First-principles data

- the Σ3 (111)[1-10] symmetric tilt grain boundary in fcc Ag: RPBE (remark: not checked against measurements) work of separation, W_sep 1.11 J/m²
- layer of chlorine (7.1 atoms/nm²) sandwiched between two (110) surfaces of C11b-type WSi2, listed in order from bottom to top, close-packed rows aligned in plane: r²SCAN (remark: this method missed its lab check; an idealized interface) W_sep at the weakest cut 0.40 J/m²
- Σ73 (11 5 0)[001] symmetric tilt grain boundary in bcc Mo: r²SCAN (remark: not checked against measurements) work of separation, W_sep 4.41 J/m²
- the Σ7 (321)[-111] symmetric tilt grain boundary in fcc Ir: r²SCAN (remark: not checked against measurements) work of separation, W_sep 4.77 J/m²
- Σ21 (111) twist grain boundary in diamond-cubic Si: HSE (remark: not checked against measurements; the cut leaves faces that lie above the crystal's plain ones) work of separation, W_sep 2.78 J/m²
- Σ31 (651)[-111] symmetric tilt grain boundary in CsCl-type NiAl: r²SCAN (remark: not checked against measurements; a lower structure may exist; may depend on the cell's size) work of separation, W_sep 2.66 J/m²
- the (302)[010] symmetric tilt grain boundary in rutile TiO2: r²SCAN (remark: not checked against measurements; may depend on the cell's size; a lower structure may exist; the boundary is a wide layer) work of separation, W_sep 1.50 J/m²
- the Σ11 (332)[1-10] symmetric tilt grain boundary in bcc W: GGA-PBEsol (remark: not checked against measurements) work of separation, W_sep 5.45 J/m²